compound, space group, case, functional, remark, electronic density of states near the Fermi level (within about 0.4 eV) [states/eV per atom]
Sn2Si3, Cm, -, r²SCAN, -, 0.117
B1 indium mononitride, -, "neutral carbon interstitial (C_i), periodic cell with 32 atoms", PBE, doubtful, 0.130